* adsorbate-free W(110), surface W atom (bonded to H and 10 W; level with the adsorbate-free surface's top heavy atom; one of 3 alike) beside reacted Ta(NMe2)5 (split into C8H24N4Ta (on W) and C2H6N (on W)), 0.88 nm⁻² coverage: r2SCAN on r2SCAN+rVV10 geometries (remark: other products may be lower) net Bader charge of the tungsten atom in the ground state -0.03 e, q_Bader(W) with the core hole (hole charge included) -0.60 e, peak-to-peak variation of the initial-state tungsten 4f7/2 shift among like atoms 0.07 eV